Calculated properties

Task: estimate the r2SCAN on r2SCAN+rVV10 geometries result for the reaction Si-C + H2S → Si-SH + H-C of one molecule with one Si-C bond in hydrogen-free silicon oxycarbide glass with 9 atomic percent carbon (simulated as Si<sub>42</sub>C<sub>10</sub>O<sub>64</sub>) (at one 1.89 Å bond picked as typical, with the attacked Si bonded to 2 O and 2 C, and the leaving C to 4 Si at angles of 82°, 112° and 120° to the bond) (remark: not checked against measurements; the glass is a bond-switching model).
Answer: energy of the molecule beside the bond before it reacts (relative to the free gas and the empty glass) -0.18 eV